{"formula": "corundum (aluminum oxide)", "case": "Al-site As, charge state 0, defect concentration 1×10²⁰ cm⁻³, orientational average", "xc": "PBEsol (partly with r2SCAN force constants) + T-matrix and Boltzmann transport", "remark": "the same calculation in r2SCAN missed its lab check", "lattice thermal conductivity κL at 200 K [W/(m·K)]": 46.0, "lattice thermal conductivity κL at 400 K [W/(m·K)]": 20.7, "lattice thermal conductivity κL at 600 K [W/(m·K)]": 14.0}
{"formula": "an O vacancy in amorphous In-Ga-Zn oxide (In:Ga:Zn = 2:1:3)", "case": "162-atom sample no. 4, Fermi level at the conduction band minimum, against ½O2", "xc": "r2SCAN meta-GGA", "remark": "a learned potential made the glass; not checked against measurements; corrected for the glass's own relaxation", "E_f + Em (lowest formation energy, long-range migration barrier), q = +2 [eV]": 2.91}
{"formula": "wurtzite GaN", "sg": "P63mc", "case": "interstitial W, charge +3, spin 1/2, about Cs symmetry, nucleus: N with 3 Ga at 1.96 to 1.98 Å and 1 W at 1.98 Å, 1.98 Å from the atom with the most spin, mean of 2 alike", "xc": "HSE06 hybrid DFT", "¹⁴N principal hyperfine coupling constant (smallest in magnitude) [MHz]": 3.45, "nitrogen-14 hyperfine interaction tensor eigenvalue with the middle absolute value [MHz]": -5.57, "principal ¹⁴N hyperfine coupling constant of largest magnitude [MHz]": -6.58, "core spin-polarisation contribution to the ¹⁴N Fermi contact term [MHz]": -1.26}
{"formula": "rutile TiO₂ supercell (8 formula units) containing 1 oxygen vacancy and 2 Sc substituting for Ti", "case": "(001) film held at +2% biaxial epitaxial strain, most favorable configuration found, Imm2 (No. 44)", "xc": "r2SCAN+rVV10", "remark": "not checked against measurements", "elastic strain energy relative to the stress-free state [meV per formula unit]": 23.1, "⟨σ∥⟩ (tension positive) [GPa]": 5.4}
{"formula": "Langmuir–Hinshelwood step Al(N(CH₃)₂)3* + RuCl₂(CO)₃* → Al(N(CH₃)₂)3Cl* + RuCl(CO)₃* on the Al-terminated RuAl(100) slab", "xc": "rev-vdW-DF2", "remark": "this method missed its lab check; close to its periodic image, so may depend on the cell's size; further bonds break past the saddle", "activation energy relative to the separately adsorbed reactants [eV]": 1.06}
{"formula": "gas-phase reaction Mg(OiPr)2 + NH3 → Mg(NH2)(OiPr) + iPrOH", "xc": "transition-state theory on ωB97M-V//PBE0-D3(BJ)", "remark": "not checked against measurements; the saddle lies below the separated products; the reactants first form a complex; the barrier from the reactants' complex may be much higher", "log10(k_obs/s⁻¹) under pseudo-first-order conditions, 100 Pa co-reactant, 200 °C": 2.6, "log10(k_obs/s⁻¹) under pseudo-first-order conditions, 100 Pa co-reactant, 300 °C": 3.7, "log10(k_obs/s⁻¹) under pseudo-first-order conditions, 100 Pa co-reactant, 400 °C": 4.6}
{"formula": "CH₂CCH₂* → CH₂CCH* + H* on Ru(101̄1)", "xc": "harmonic transition-state theory on rev-vdW-DF2", "remark": "this method missed its lab check on barriers", "log10 kf(200 °C) in s⁻¹": 11.3, "log10 kf(300 °C) in s⁻¹": 11.7, "log10 kf(400 °C) in s⁻¹": 11.9, "log10 of the backward rate constant in site⁻¹ s⁻¹ at 300 °C and unit coverages": 6.4, "log₁₀ of the surface reaction probability per collision from the gas phase at 300 °C": 0.0}
{"formula": "rutile SnO2", "sg": "P42/mnm", "case": "Rh on Sn's site, charge -1, atom: O with 2 Sn at 2.03 to 2.04 Å and 1 Rh at 2.05 Å, 2.1 Å from the defect", "xc": "r2SCAN meta-GGA", "ground-state Bader charge of O [e]": -1.19, "shift in the QTAIM atomic charge of O from its value in the defect-free crystal [e]": 0.10}
{"formula": "clean Si-Co-Si trilayer-terminated CoSi₂(111)", "case": "surface Co atom (bonded to 7 Si, and to C of the adsorbate; 0.3 Å below the adsorbate-free surface's top heavy atom) beside intact adsorbed CO, areal coverage of 0.91 per square nanometer", "xc": "r2SCAN ΔSCF on r2SCAN+rVV10 geometries", "remark": "its lab check passed, but had no case like this", "XPS chemical shift of Co 2p3/2 from the substrate component [eV]": 0.49, "initial-state part of BE(Co 2p3/2) − BE(substrate Co 2p3/2) [eV]": 0.59, "Co 2p3/2 XPS shift due to final-state effects, measured from the substrate's own peak [eV]": -0.10}
{"formula": "monoclinic hafnia", "sg": "P2₁/c, No. 14", "case": "complex formed by Hf-site Ti and O-site F, lowest-energy configuration for each charge state", "xc": "DD-r2SCAN", "remark": "not checked against measurements", "relaxation volume at charge -1, Fermi level at the top of the valence band [Å3]": 4.2, "defect relaxation volume in charge state -1 at EF = E_CBM [Å3]": 3.0}
{"formula": "splitting of Rh(CH₂CHCH₂)₃* into co-products Rh(CH₂CHCH₂)₂* and CH₂CHCH₂* on the (111) face of rhodium", "xc": "optB88-vdW//rev-vdW-DF2", "remark": "this method puts whole depositions too far uphill", "reaction energy E_rxn, non-interacting separate adsorbates [eV]": -2.47}
{"formula": "aqueous cleavage of the Si-C bond of Si(OH)3-C2H5 (a cluster model of a low-k film, as made or after a plasma) by F⁻", "case": "3 extra explicit H2O, [etchant] = 1 M, associative pathway", "xc": "ωB97M-V/SMD//B3LYP-D4", "remark": "this method missed its lab check", "Gibbs free energy of the reactant complex relative to the separated reactants at 25 °C [kJ mol⁻¹]": 18.0, "G_rel of the 1st TS (forming Si–F bond, 25 °C, zero at separated reactants) [kJ mol⁻¹]": 56.5, "Gibbs free energy change for forming the intermediate adduct from the separated reactants at 25 °C [kJ mol⁻¹]": 51.8, "ΔG of TS2 vs. separated reactants (Si–C cleavage + H transfer, 25 °C) [kJ mol⁻¹]": 171.1, "Gibbs energy ΔG of the post-reactive complex relative to the reactants at infinite separation (25 °C) [kJ mol⁻¹]": -65.8}
{"formula": "near-interface Si dangling bond (back bonds: 2 Si, 1 O) in a HfO₂/SiO₂/Si(001) stack", "case": "0.5 Å into the Si from interface 4, the lower (001) face of Si against SiO2, total charge +1, reaction: Si-H + H in a bond of the channel → bare Si + H2", "xc": "HSE06 hybrid DFT", "remark": "one path at one site in one model; this method missed its lab check", "initial-state energy relative to the isolated neutral dangling bond, gas-phase H₂ and a hole at the Si valence-band maximum [eV]": -0.73, "transition state (TS) energy with the noninteracting neutral dangling bond, H₂ gas molecule and Si valence-band-edge hole as the reference [eV]": 0.50, "final-state energy relative to the isolated neutral dangling bond, gas-phase H₂ and a hole at the Si VBM [eV]": -0.35}
{"formula": "acetone adsorbed on Si(100)-(2×1), with one Cl on each dimer atom", "case": "coverage 0.85 per nm², intact", "xc": "rev-vdW-DF2//r2SCAN+rVV10", "remark": "not checked against measurements; at best metastable, as a reacted form is lower in r2SCAN+rVV10", "energy of adsorption, negative when adsorption is favorable [eV]": -0.24}
{"formula": "clean W(110)", "case": "reaction [C7H5O]* + HfCp(NMe2)3 → NMe2* + [C7H5O]Hf(C5H5)(NMe2)2* (HfCp(NMe2)3 = (cyclopentadienyl)tris(dimethylamido)hafnium) at a full inhibitor layer of benzaldehyde (bound by benzaldehyde → C7H5O* + ½ H2; 2.0 per nm²), 1.48 nm² periodic slab model", "xc": "r2SCAN+rVV10", "length of the reacting Hf–O bond in the transition-state structure [Å]": 2.41, "length of the reacting Hf–N bond in the transition-state structure [Å]": 2.41, "length of the reacting N–W bond in the transition-state structure [Å]": 2.71}
{"formula": "tetragonal Pd₅InAs", "sg": "P4/mmm, No. 123", "case": "crystal structure from r2SCAN", "xc": "r2SCAN with spin–orbit coupling", "resistivity–mean free path product for transport along a, constant-λ approximation [×10⁻¹⁶ Ω m²]": 38.3, "ρ₀λ product along c (constant mean free path approximation) [×10⁻¹⁶ Ω m²]": 25.3, "constant-mean-free-path ρλ (harmonic mean over the three principal axes) [×10⁻¹⁶ Ω m²]": 32.7}
{"formula": "Al(CH3)2F adsorbed on Al-terminated γ-TiAl(110)", "xc": "rev-vdW-DF2", "adsorption zero-point energy difference, adsorbed minus free state [eV]": 0.01, "Bader charge on the adsorbate (net) [e]": -1.00, "adsorption-induced work function shift Δφ for a surface area of 1.37 nm² per adsorbate [eV]": 0.03, "largest harmonic frequency of the adsorbed species [cm-1]": 3008}
{"formula": "rutile TiO2 with 2 Al for Ti and 1 O vacancy in 8 formula units", "case": "lowest arrangement found, (110) film strained 50% of the way to the lattice of MoO2, space group Cm, the ideal rutile cell's axes a ≤ b", "xc": "DFT (PBEsol)", "remark": "not checked against measurements; undoped rutile TiO2 comes out much too soft; includes local shifts around the defects", "mean Ti polar displacement ⟨ua⟩ [Å]": 0.033, "site-averaged Ti polar displacement δb [Å]": 0.033, "polar displacement parallel to c averaged over titanium sites [Å]": 0.039}
{"formula": "a-InGaZnO₄ cooled at a rate of 270 × 10¹² K/s", "case": "O atom (of a hydroxyl; neighbours Zn at 2.08 Å (which has 4 O), In at 2.22 Å (6 O), In at 2.25 Å (6 O); H at 0.971 Å; 0.97 Å from the defect) at interstitial H (charge +1; as a hydroxyl; nearest metals In at 2.7 Å, Zn at 2.8 Å, In at 2.8 Å, In at 3.1 Å and In at 3.1 Å), broadened by 1 eV, energy scale aligned to the experimental peak of ZnO", "xc": "r2SCAN with half a core hole", "remark": "such values missed their lab check; a learned potential made the glass; includes a lasting rearrangement of the glass", "leading-edge position of the O K-edge XAS at σ_abs = 0.25 Mb [eV]": 533.75, "O K-edge XAS centroid (528–548 eV) [eV]": 539.92, "E_peak (O K-edge XAS, peak 1 of 2) [eV]": 539.3, "energy of the 2nd of 2 maxima in the oxygen K-edge X-ray absorption spectrum [eV]": 545.8}
{"formula": "amorphous Si₃N₄, surface groups: 4.3 NH₂/nm² + 4.3 NH/nm²", "case": "reaction Mo(CO)6 → Mo(CO)5* + CO at a full inhibitor layer of HCOOH (bound by HCOOH + NH2* → CHO2* + NH3; 4.3 per nm²), 1.16 nm² periodic slab model", "xc": "optB88-vdW//r2SCAN+rVV10", "remark": "not checked against measurements; its edge-sharing tetrahedra may be unusually reactive; one patch of a glass that a learned potential made; the separated products may be too high; the slab has a lower form", "reaction energy between isolated reactants and isolated products [eV]": 0.58}
{"formula": "wurtzite AlN with Sc on 25% of the cation sites", "case": "(0001) film at -1% biaxial strain, one quasi-random Al36Sc12N48 cell", "xc": "r2SCAN meta-GGA", "remark": "the same calculation in r2SCAN+rVV10 missed its lab check", "squared thickness-mode coupling factor k_t² [%]": 11.2}
{"formula": "one Xe atom on free-standing monolayer h-BN with a triangular nine-atom hole (six B and three N) whose 9 rim atoms each carry one H", "xc": "rev-vdW-DF2 on r2SCAN+rVV10 geometries", "remark": "r2SCAN+rVV10 missed its lab check on the few such cases measured; partly strain, at r2SCAN+rVV10's lattice constant", "energy at the translocation transition state relative to the isolated gas species and membrane [eV]": 0.36, "activation barrier Ea for the physisorbed species to penetrate the sheet [eV]": 0.55}
{"formula": "gaseous benzenethiol (PhSH)", "case": "C atom (bonded to H and 2 C; C-C 1.39 to 1.40 Å; one of 2 alike), single molecule in vacuum", "xc": "PBEsol ΔSCF on r2SCAN+rVV10 geometries", "C 1s CEBE (vs. vacuum, calibrated to one measured line) [eV]": 290.32, "EB(C 1s) − EB(C 1s of C bonded to 4 H in gas-phase CH₄) [eV]": -0.52}
{"formula": "Si-Ge hydrolysis step in acidic wet etching of SiGe (modeled by the Si(GeH₃)(OH)₂-GeH₃ cluster) with aqueous H₃O⁺", "case": "3 extra explicit H2O, [etchant] = 1 M, direct route, no adduct", "xc": "ωB97M-V/SMD//B3LYP-D4", "remark": "this method missed its lab check; the change with temperature is unreliable; probably too high, as the hydronium must stay beside the bond; ωB97M-V's barriers for Ge and SiGe are far above those from measured etch rates", "ΔG‡ at 80 °C (maximum rise in G from the reactants or any prior minimum) [kJ mol⁻¹]": 136.3, "log10 k (Eyring, per bond, k in s⁻¹, 80 °C, 1 M etchant)": -7.3, "ΔG‡ at 160 °C (maximum rise in G from the reactants or any prior minimum) [kJ mol⁻¹]": 154.4, "log10 k (Eyring, per bond, k in s⁻¹, 160 °C, 1 M etchant)": -5.7}
{"formula": "reaction Nb(CH3)3Cl2(g) + 19/2 SiHCl3(g) → NbSi2(s) + 3 SiCl3CH3(g) + 9/2 SiCl4(g) + 3 H2(g) + 7/2 HCl(g)", "xc": "r2SCAN+rVV10//rev-vdW-DF2", "remark": "this method missed its lab check, putting depositions too far uphill", "reaction energy from total electronic energies [eV]": -1.50, "free energy change of the reaction at 200 °C, 1 bar of each gas [eV]": -2.85, "free energy change of the reaction at 300 °C, 1 bar of each gas [eV]": -3.11, "free energy change of the reaction at 400 °C, 1 bar of each gas [eV]": -3.37}
{"formula": "Ga vacancy near the interface of Al2O3 on GaN(0001)", "case": "1.6 Å into the GaN from interface 2 (N-face (0001̄) GaN against Al₂O₃), site bonded to 4 N", "xc": "HSE06 hybrid DFT", "remark": "one site in one model; not converged with the cell's size; this method missed its lab check", "vertical charge transition level above the GaN VBM (charge -2 → -3) [eV]": 3.62, "E_relax after vertical transition (-2 → -3) [eV]": 0.99, "vertical charge transition level above the GaN VBM (charge -3 → -2) [eV]": 1.77, "E_relax after vertical transition (-3 → -2) [eV]": 0.85, "total mass-weighted displacement, -2/-3 [amu^½ Å]": 1.9}
{"formula": "clean Si(001)-2x1", "case": "reaction PH3(g) → PH2* + H* (dissociative adsorption; PH2 goes to the Si atom and H to the Sb atom) at the two atoms of one dimer (bare Si and bare Sb), 2.36 nm² simulation cell", "xc": "transition-state theory on RPBE//r2SCAN+rVV10", "remark": "r2SCAN+rVV10 missed its lab check on barriers", "log10(rate/s⁻¹) per free site from the gas at 1 Torr, 400 °C": -2.9, "log10(rate/s⁻¹) per free site from the gas at 1 Torr, 600 °C": -1.6, "log10(rate/s⁻¹) per free site from the gas at 1 Torr, 800 °C": -0.8, "log10(rate/s⁻¹) per free site from the gas at 1 Torr, 1000 °C": -0.2}
{"formula": "SiH(NMe2)3 adsorbed on Ir(111), with a quarter layer of O in fcc hollows (2×2)", "case": "non-dissociative adsorption, θ = 0.98 nm⁻²", "xc": "r2SCAN+rVV10", "remark": "at best metastable, as a reacted form is lower in r2SCAN+rVV10", "shortest bond from adsorbate H to surface Ir [Å]": 1.70, "largest Si-H bond length change upon adsorption [Å]": 0.201, "largest Si-N bond length change upon adsorption [Å]": -0.030}
{"formula": "reaction Ga(OH)₂(H₂O)-PH₂ + CH3COOH (aq, Ga-P cleavage, GaP cluster model)", "case": "3 extra explicit H2O, [etchant] = 1 M, incoming ligand coordinates to the metal first", "xc": "r2SCAN-D4/SMD//B3LYP-D4", "remark": "this method missed its lab check; in ωB97M-V/SMD it lies below a neighboring minimum, so is no barrier from that side; includes the metal's uptake of water; the metal may hold too few waters", "ΔG‡ for Ga-P bond cleavage via TS3 measured from the separated reactants at 25 °C [kJ mol⁻¹]": -11.2}
{"formula": "a parallel bilayer of MoSe2 sliding from AbA BcB to AbA CaC stacking", "case": "at -2% biaxial strain, sites lettered from the bottom, anions in capitals", "xc": "DFT-LDA", "remark": "not checked against measurements; the LDA lacks long-range dispersion", "interlayer BE [meV/Å^2]": 12.59}
{"formula": "rhombohedral YOF", "sg": "R-3m", "case": "As on F's site", "xc": "r2SCAN meta-GGA", "nearest-neighbour As–O distance, charge state 0 [Å]": 1.96, "arsenic displacement from the lattice site in the 0 charge state [Å]": 0.76, "nearest-neighbour As–Y distance, charge state -1 [Å]": 2.60, "arsenic displacement from the lattice site in the -1 charge state [Å]": 0.16, "nearest-neighbour As–Y distance, charge state -2 [Å]": 2.54, "arsenic displacement from the lattice site in the -2 charge state [Å]": 0.23}
{"formula": "one Ga adatom on free-standing 1L 1H-MoS₂ with one substitutional Nb (Nb_Mo)", "case": "initial adsorption site, periodic layer of 81 atoms per supercell", "xc": "r2SCAN+rVV10", "highest occupied eigenvalue aligned to the electrostatic vacuum potential on the atom's side [eV]": -5.85, "LUMO level, with the atom-side vacuum level as zero [eV]": -4.11}